DFT results

crystal & theory & remark & result \\
\hline
isomerization of the cyclic adsorbate cyclo[C(O)CCHCHCHCCH2CH2]* to ring-opened CCHCHCHCCH2CH2CO* on Rh(211) & harmonic transition-state theory on r2SCAN+rVV10//rev-vdW-DF2 & the same calculation in rev-vdW-DF2 missed its lab check on barriers; the slab's lower magnetic state isn't used & log10 of the forward rate constant in s⁻¹ (200 °C) 3.7; log10 of the forward rate constant in s⁻¹ (300 °C) 5.3; log10 of the forward rate constant in s⁻¹ (400 °C) 6.5; log10 of the backward rate constant in s⁻¹ (300 °C) 0.2 \\
the reaction NHNH* → NHN* + H* on Ru(10-11) & harmonic transition-state theory on RPBE//rev-vdW-DF2 & - & log10 of the forward rate constant in s⁻¹ (200 °C) 4.3; log10 of the forward rate constant in s⁻¹ (300 °C) 5.9; log10 of the forward rate constant in s⁻¹ (400 °C) 7.0; log10 of the backward rate constant in s⁻¹ (300 °C, per site at unit coverages) 3.7; log10 of the reaction probability per collision from the gas (300 °C) 0.0 \\